Calculated properties

When Zr4Cu3As8 (P-42m) is calculated with r²SCAN, the total magnetic moment per atom is 0.00 Bohr magnetons per atom. We ran learned potential, on a structure that it relaxed and DFT didn't on the (0001) surface of Ta2V3Os (R-3m) and found that its MLIP adsorption energy of CO at the MLIP-relaxed geometry, without DFT relaxation is -2.85 eV. We ran optB86b-vdW on LuSeBr (Pmmn) and found that its average volume per atom is 29.1 Å³ per atom. When a (1 0 3)-oriented surface of hafnium tantalum carbide (HfTa2C2) (Immm) is calculated with r²SCAN (remark: on (103), with the saddle 0.42 eV below the gas), the DFT-r2SCAN reaction barrier for H2O dissociation starting from the free molecule and clean surface is 0.00 eV. We ran r2SCAN+U+rVV10 on a (11-20)-oriented 2H-silver gallate surface (P6_3/mmc) and found that its surface energy per unit area is 1.35 J/m2. We ran r²SCAN on Sc6Ir2O (P21/c) and found that its surface energy of the most stable facet and termination is 1.29 J/m2 and its Φ (lowest-energy face, lowest-energy termination) is 2.84 eV. When lithium lanthanum selenide (LiLaSe2) (R-3m) is calculated with r²SCAN, the total magnetic moment per atom is 0.00 Bohr magnetons per atom. When barium cadmium oxide (BaCd2O3) (Pmmn) is calculated with r²SCAN, the modulus of rigidity is 35 GPa and the elastic modulus is 94 GPa. When the (2-1-12) surface of Nb10Ge6C (P-31m) is calculated with r²SCAN, the workfunction is 4.14 eV. When In4HgAs4Se (R3m) is calculated with r2SCAN, with the LDA for the positron, the positron lifetime in the defect-free lattice is 252 ps. We ran RPBE on a (1 1 0)-oriented half-Heusler BiCuMg surface (F-43m) and found that its DFT (RPBE) adsorption energy for O* is -0.24 eV. When YFe2GaC (Cmcm) is calculated with PBEsol, the calculated bandgap is 0.00 eV. When intermetallic Li3Ag3Sn (P6_3/m) is calculated with r2SCAN+rVV10, the bulk modulus is 54 GPa. When cerium zirconium oxide (Ce2ZrO6) (P-3m1) is calculated with HSE06, the calculated direct gap E_g^dir is 3.42 eV. When SrCuScTe3 (Cmcm) is calculated with HSE06+D3, the average volume per atom is 25.9 Å³ per atom. We ran r²SCAN on a (1 1 1)-oriented C15 Pd2Ca surface (Fd-3m) and found that its workfunction is 2.82 eV.